Calculated properties

Within r2SCAN+rVV10, La4ZrN4 (R-3m) is found to have an electron occupation of the 5d subshell per lanthanum atom of 1.7, an occupied La 5d band centre relative to EF of -2.55 eV, an electron occupation of the 4f subshell per lanthanum atom of 0.2, an occupied La 4f band centre relative to EF of -2.47 eV, an electron occupation of the 4d subshell per zirconium atom of 2.1 and an occupied Zr 4d band centre relative to EF of -3.55 eV.
Within r²SCAN, Fr2RuO2F4 (C2/m) is found to have an electron occupation of the 4d subshell per ruthenium atom of 5.4, a centroid of the occupied Ru 4d PDOS (E_VBM = 0) of -4.39 eV, an electron occupation of the 2p subshell per oxygen atom of 4.6, a centroid of the occupied O 2p PDOS (E_VBM = 0) of -2.92 eV, an electron occupation of the 2p subshell per fluorine atom of 5.6 and a centroid of the occupied F 2p PDOS (E_VBM = 0) of -3.27 eV.